First-principles data

* low-density amorphous structure of InGaZnO4 at 5.53 grams per cubic centimetre, O atom (bonded to 2 In and 1 Ga; 3.21 Å from the defect) at an O vacancy (charge +2; the missing O was bonded to 2 In and 1 Ga; nearest metals In at 2.4 Å, In at 2.5 Å, Ga at 2.9 Å, Ga at 3.0 Å and Zn at 3.1 Å): LAK on r²SCAN geometries (remark: such values missed their lab check; a learned potential made the glass) oxygen-17 quadrupolar coupling C_Q 4.96 MHz